Simulation summary

crystal; system; method; remark; result
hydrogenated amorphous silicon carbide (SiC:H) with 42% H (modelled as Si40C44H60); reaction Si-CH3 + HF → Si-F + CH4 of one molecule with one Si-CH3 bond, at one 1.86 Å bond picked as typical, with the attacked Si bonded to 4 C, and the leaving C to 3 H and 1 Si at angles of 107°, 113° and 114° to the bond; r²SCAN+rVV10; "the glass is a bond-switching model; other bonds change too"; zero-point correction to ETS, with the free gas and the empty glass as reference 0.04 eV
organosilica glass (SiCOH) with equimolar CH3 and Si (model composition Si22C22O33H66); reaction Si-O + H2O → Si-OH + H-O of one molecule with one Si-O bond, at one 1.63 Å bond picked as typical, with the attacked Si bonded to 3 O and 1 C, and the leaving O to 2 Si at an angle of 148° to the bond; r²SCAN+rVV10; "the glass is a bond-switching model; rough, as the saddle's unstable mode wasn't resolved"; zero-point correction to ETS, with the free gas and the empty glass as reference 0.02 eV
Si(100)-(2×1) passivated with one H per dimer atom (two per dimer); "etch step (*Si)SiI3 + I(g) → *Si• + SiI4(g) (I• breaking the last Si-Si back bond; once the site has reacted with 2 HI), 1.18 nm² cell"; r²SCAN+rVV10; "its electronic state is in doubt; other bonds change too; without the halogen atom's spin-orbit coupling"; ΔZPE of the transition state relative to the separated reactants -0.02 eV
Si36O75H6 model of amorphous SiO2 with a 1:6 OH-to-Si ratio; reaction Si-OH + HCl → Si-Cl + H2O of one molecule with one Si-OH bond, at one 1.62 Å bond picked as typical, with the attacked Si bonded to 4 O, and the leaving O to 1 H and 1 Si at an angle of 122° to the bond; r²SCAN+rVV10; "the glass is a bond-switching model; leaves out any barrier to the bond's final parting"; zero-point correction to ETS, with the free gas and the empty glass as reference 0.14 eV
Ta2O5 in the amorphous state; reaction Ta-O + H2O → Ta-OH + H-O of one molecule with one Ta-O bond, at one 2.05 Å bond picked as typical, with the attacked Ta bonded to 6 O, and the leaving O to 3 Ta at angles of 108° and 124° to the bond; r²SCAN+rVV10; "a learned potential made the glass; other bonds change too; rough, as the saddle's unstable mode wasn't resolved; the attacked bond doesn't fully break; a higher saddle may lie on the way"; zero-point correction to ETS, with the free gas and the empty glass as reference 0.07 eV
TiO2 in the amorphous state; reaction Ti-O + H2 → Ti-H + H-O of one molecule with one Ti-O bond, at one 2.22 Å bond picked as typical, with the attacked Ti bonded to 6 O, and the leaving O to 4 Ti at angles of 101°, 109° and 141° to the bond; r²SCAN+rVV10; "a learned potential made the glass; other bonds change too; reducing the cations instead may be far more favourable; includes a lasting rearrangement of the glass"; "zero-point correction to ETS, with the free gas and the empty glass as reference 0.14 eV; change in zero-point energy on reaction (from the free molecule and the empty glass) 0.24 eV"
Cu2O(100) with a bridging OH density of 5.6 nm⁻², as a model of the native oxide on Cu; "reaction C2H3O2* + H2 → AcOH + H* at a full inhibitor layer of acetic acid (bound by AcOH + OH* → C2H3O2* + H2O; 5.6 per nm²), 1.43 nm² cell"; r²SCAN+rVV10; the reference surface relaxed to a lower form; ΔZPE‡ relative to the separated reactants 0.12 eV
α-cristobalite SiO2(101) with 4.9 single silanols per nm²; "reaction O-InMe2* + O3 → O-InMe(OOOMe)* (oxidant's insertion; following O-H* + InMe3 → O-InMe2* + CH4; the grafted In is bonded to one O and one OH of the surface), 1.63 nm² cell"; r²SCAN+rVV10; -; "ZPE(TS) − ZPE(separated reactants) -0.03 eV; difference in zero-point energy between the product and the separated reactants (product minus reactants) 0.16 eV"
wurtzite CoO(0001) with 5.7 bridging OH per nm² (a model of cobalt's native oxide); reaction OH* + BuSH → SBu* + H2O (BuSH = butanethiol), 1.40 nm² cell; r²SCAN+rVV10; -; ΔZPE‡ relative to the separated reactants 0.01 eV